{"formula": "Ca4Al3GaO10", "sg": "#8", "xc": "DFT-HSE06", "remark": "doubtful: it includes the strain energy of another functional's geometry", "energy of mixing from Ca2Ga2O5 and Ca2Al2O5 in the Ima2 structure [meV/atom]": -2.107}